First-principles data

r²SCAN gives PdMg [P4/mmm, #123] a mean density of states in a window of roughly ±0.2 eV centred on EF of 0.283 states/eV per atom and a Fermi-surface average of vF of 8.439 10⁵ m/s.
r²SCAN gives Co4TaZrSi4 [C2/m, #12] a mean density of states in a window of roughly ±0.2 eV centred on EF of 0.427 states/eV per atom.
RPBE predicts that 4H-gold [P6_3/mmc, #194] (under uniaxial strain of +1.5% in the [0001] direction) (remark: doubtful: the k-mesh, or the interpolation on it, may be too coarse) has a mean density of states in a window of roughly ±0.2 eV centred on EF of 0.295 states/eV per atom.
PBE gives HfZr3C4 [Pm-3m, #221] (biaxially strained by +2.4% in the (110) plane) a mean density of states in a window of roughly ±0.2 eV centred on EF of 0.144 states/eV per atom.